Calculated properties

[harmonic transition-state theory on RPBE//rev-vdW-DF2] reaction Mo(NH2)Cp2* + H* → Mo(NH2)(Cp)* + CpH* on Mo/N-terminated β-Mo2N(001) (remark: only an estimate, as no saddle converged): base-10 logarithm of the per-site reverse rate constant in s⁻¹ at 300 °C and unit coverages = -9.8
[r2SCAN+rVV10] perovskite BaZrO₃:(La,K) with 1 La and 1 K on the Ba sublattice, 8 formula units, lowest arrangement found, stress-free, space group P-4m2 (remark: not checked against measurements): effective coordination number (ECoN) of K = 10.7, maximum potassium offset with respect to its site in the ideal structure = 0.00 angstrom, mean La–X distance (X = bonded atom) = 2.740 angstrom, minimum first-shell bond length R_min of La = 2.664 angstrom, effective coordination number (ECoN) of La = 10.1, maximum lanthanum offset with respect to its site in the ideal structure = 0.00 angstrom
[binary-encounter-Bethe (BEB) theory on G0W0 levels//ωB97X-D3(BJ)] gaseous ScCl2(NCO), name: dichloro(isocyanato)scandium (remark: not checked against measurements): electron-impact total ionization cross section (TICS) at 100 eV = 14.3 Å², electron-impact total ionization cross section (TICS) at 200 eV = 11.5 Å², electron-impact total ionization cross section (TICS) at 500 eV = 6.85 Å², electron-impact total ionization cross section (TICS) at 1000 eV = 4.17 Å²
[r2SCAN on r2SCAN+rVV10 geometries] H–Si(100)(2×1) with one Si–H bond per dimer atom, C atom (in C8H18N2Ni; bonded to 3 H and C; C-C 1.50 Å) of the adsorbed product of the step Si-H* + Ni(iPr-amd)2 → Si-Ni(iPr-amd)* + HiPr-amd (iPr-amd = N,N'-diisopropylacetamidinato), coverage 0.85 per nm² (remark: the product may have lower forms): ground-state QTAIM charge of C = -0.02 e, Bader charge of C with the core hole (hole charge included) = -1.14 e, number of electrons gained by the adsorbate on core-hole formation from Bader analysis, which overestimates the charge transfer = 0.29
[ωB97M-V//ωB97X-D3(BJ)] protolytic ligand substitution of PtF₆(g) with CH₃C(O)OH(g) that produces Pt(CH₃C(O)O)F₅(g) and releases HF(g): Eckart tunnelling factor κ at 100 °C for the highest TS = 1, Eckart tunnelling factor κ at 200 °C for the highest TS = 1, Eckart tunnelling factor κ at 300 °C for the highest TS = 1, Eckart tunnelling factor κ at 400 °C for the highest TS = 1
[rev-vdW-DF2] Si₂H₆ on Si-terminated NbSi₂(101̄2) with a preadsorbed N(CH₃)₂ density of 3.9 × 10¹⁴ cm⁻², 1.53 nm² cell (remark: a rough estimate, and no saddle): penetration energy of the molecule through the preadsorbed layer vs. gas phase = 0.13 eV
[rev-vdW-DF2] amorphous InGaZnO4 with 6.9 OH per nm², band of the Sn-O stretch of OH bonded to Sn (one mode per cell) at the reacting site after the step O-SnMe3* + H2O → O-SnMe2(OH)* + CH4 (earlier: SnMe4 binds at O-H and loses Me as CH4), 1.2 nm² cell (remark: one small patch, and a learned potential made the glass; the product may have lower forms): average interatomic distance in the bonds that stretch = 2.000 angstrom
[r2SCAN+rVV10] a free-standing (001) film of 6 cation layers cut from polar orthorhombic (Pca21) ZrO2, polar axis c, 1×2 cell, with 2 × (OH⁻ added on the positive face and H⁺ added on the negative face), doped with 1 Be for Zr and 1 O vacancy per 53 Å² cell, dopants in the outermost cation layer at the polarization's negative face (remark: not checked against measurements; sensitive to the arrangement of H; the k-mesh can miss a band edge): ionization energy at the positive polar face = 6.70 eV, VBM depth below the vacuum level of the negative polar face = 6.12 eV, P+ surface electron affinity = 2.66 eV, EA of the negatively polarized surface = 2.08 eV, calculated energy band gap (counting any surface states) = 4.04 eV
[r2SCAN molecular dynamics] Ru(0001), with a full layer of H in fcc hollows, recoil ejection of RuH from the surface, kick along the outward normal to the group RuH as a whole with ligands that it shared with its neighbours, which has 9 Ru-Ru, 2 Ru-H and 2 H-Ru bonds to the surface and whose Ru lies 1.04 Å below the highest atom, 1.01 nm² cell at 0 K, one trajectory after a recoil of 8.631 eV, the departing fragment being the kicked atoms with any ligands that hung on them, less any that have broken away: peak restoring force F_max on the ejecting fragment = 3.08 eV/Å, height gained by the departing fragment at the maximum pull-back force = 2.32 angstrom
[HSE06 ΔSCF on r2SCAN geometries] amorphous oxide with a metal composition of In:Ga:Zn = 1:3:6, Ga atom (with a share of the trapped electrons; neighbours O at 1.89, 1.90 and 2.04 Å; nearest metal Zn at 2.61 Å; 1.52 Å from the defect) at an O vacancy (charge 0; the missing O was bonded to 2 Ga and 2 Zn; nearest metals Ga at 1.5 Å, Zn at 1.6 Å, Zn at 2.3 Å, Ga at 2.7 Å and Ga at 3.5 Å) (remark: not checked against measurements; a learned potential made the glass): Ga 2p binding energy relative to the average for gallium in the defect-free film = -0.15 eV
[optB88-vdW//rev-vdW-DF2] step CHCHCHCHC* → CHCHCHC* + CH* on the (001) surface of η2-CuAl (b < c < a) with Al/Cu termination (remark: not checked against measurements): ΔrE for separately adsorbed species = 0.40 eV
[PBE0-D3(BJ)//ωB97X-D3(BJ)] gas-phase dissociative ionization e⁻ + SiF(NMe2)2 → SiF(NMe2) + NMe2⁺ (rearranged) + 2 e⁻ (remark: not checked against measurements): thermodynamic threshold (T = 0 K) = 7.82 eV
[r²SCAN] amorphous indium-gallium oxide (2:1 In:Ga), O atom (bonded to 4 In at 2.07 to 2.39 Å), defect-free, quenched sample 8 (remark: such values missed their lab check; a learned potential made the glass): electric quadrupole coupling constant C_Q of the O-17 nucleus = 1.00 MHz, EFG asymmetry parameter η = 0.58
[PBEsol ΔSCF on r2SCAN+rVV10 geometries] bare (010) surface of NiSi (space group Pnma, b < a and b < c), surface Ni atom (bonded to H and 4 Si, and to C and B of the adsorbate; 0.2 Å above the adsorbate-free surface's top heavy atom) beside intact adsorbed BMe3, coverage 0.89 per nm² (remark: its lab check passed, but had no case like this; the thin slab distorts; the surface is metastable, as it has a lower form): Ni 2p3/2 relative binding energy (substrate line set to zero) = -0.55 eV
[RPBE//rev-vdW-DF2] the reaction N2H4* → 2 NH2* on Rh(211) precovered with 1.7 (Cp) per nm², 1.78 nm² cell (remark: the search may have missed a lower arrangement of the layer; the clean surface's cell may differ in width): ΔΔE_TS (covered − clean, each vs. gas phase) = 0.34 eV
[PBEsol ΔSCF on r2SCAN+rVV10 geometries] OH-terminated β-Ga₂O₃(010) with 5.8 terminal and 5.8 bridging hydroxyls per nm², O atom (in C4H10GaO3; bonded to C and O) of the adsorbed product of the step O-GaEt2* + O3 → O-GaEt(CH2CH2-OOOH)* (earlier: GaEt3 binds at O-H and loses Et as C2H6), coverage 0.73 per nm² (remark: not checked against measurements; the product may have lower forms; less sure, as electrons probably drifted into a level that the hole pulls down): O 1s core-level shift with respect to O bound to another O in gaseous O₃ = -3.24 eV